Calculated properties

crystal  case  method  remark  stable charge with the Fermi level at the VBM of amorphous HfO2 [e]  stable charge with the Fermi level at the CBM of amorphous HfO2 [e]
near-interfacial V_O in an amorphous HfO2/SiO2 bilayer, both layers amorphous  site in the amorphous HfO2 film, 5.5 Å off interface 1, CN = 3 (Hf)  HSE06  one site in one model; shallow levels aren't counted; a lower structure may be missing  2  0.00